| formula | system | functional | remark | tensile stress at 18.75% strain [GPa] | tensile stress at 19.5% strain [GPa] | tensile stress at 21% strain [GPa] |
|---|---|---|---|---|---|---|
| Ir Σ5 (210)[001] symmetric tilt grain boundary (fcc) | loaded normal to the GB at 0 K, lateral dimensions fixed, 30-site bicrystal, minimum width 3.9 Å, GB spacing 13 Å, 450 eV cutoff, strain relative to the clean bicrystal length, tension positive | RPBE | not fully relaxed; a rearranged structure's, as it has already given way in part | 12.2 | 14.9 | 18.6 |